DFT results

Crystal; Symmetry; Case; Theory; ΔEf [eV/atom]
Fe16CdGe7O32; P-43m, No. 215; -; r2SCAN+U; -1.69
Ta3C2; P63/mmc, No. 194; -; r2SCAN; -0.65
IrBa2Si3; P6/mmm, No. 191; -; r2SCAN; -0.58
Bi9Pb8Te9; Imm2, No. 44; -; r2SCAN+rVV10; -0.28
Zr3GdN4; Pm-3m, No. 221; -; r2SCAN; -1.84
Au4Ge5P3; P1, No. 1; -; r2SCAN; -0.09
La2SrO4; Fd-3m, No. 227; -; HSE06; -3.25
W4Nb4GaCs3O24; P1, No. 1; -; r2SCAN+U; -2.55
Cd4PS2Cl; I-4, No. 82; -; r2SCAN+rVV10; -0.67
CoCaB2; Pnma, No. 62; -; r2SCAN; -0.21
Ti7Ta5Pd16; P4/mmm; -; r2SCAN; -0.54
TiFe5Al2; P4/mmm; -; r2SCAN; -0.18
CoLuP; Pnma, No. 62; -; r2SCAN; -1.06
CaAgMo2O8; P1; no spin; r2SCAN+U; -1.92
Ti4SiB7; Pmmm; -; r2SCAN; -1.01
PbSn3O8; P-421m; -; r2SCAN; -1.63
CaBi6O4(PO4)4; P-1; -; r2SCAN; -2.10
W2O11P2; P21/c, No. 14; -; r2SCAN+U; -2.28
PtSbAs; P213, No. 198; -; r2SCAN+rVV10; -0.55
CuBS2; P21, No. 4; -; r2SCAN; -0.42
PtPd3B2; P21, No. 4; -; r2SCAN; -0.30
Al2Ni8Si; Cmmm, No. 65; -; r2SCAN; -0.45
Al11Cs3O18; P21/m, No. 11; -; r2SCAN+rVV10; -3.13
Ag7CdIn4; C2/m; -; r2SCAN; -0.03
InNi3C; Cmcm, No. 63; -; r2SCAN; 0.03
AlAu2Ti4N2; P63/mmc, No. 194; -; r2SCAN; -1.13
Ti6Pb2O; P-3m1; -; r2SCAN; -0.76
pyrochlore Zr2Bi2O7; -; -; HSEsol; -2.46
Fe3Ba3N5; P-1, No. 2; -; r2SCAN; -0.56
Zr3Sr5F22; P21212, No. 18; -; r2SCAN; -4.19
W3Sc7O20; Cmmm, No. 65; -; r2SCAN+U; -3.17
Ti6C5N2; P-3m1, No. 164; -; r2SCAN+rVV10; -1.00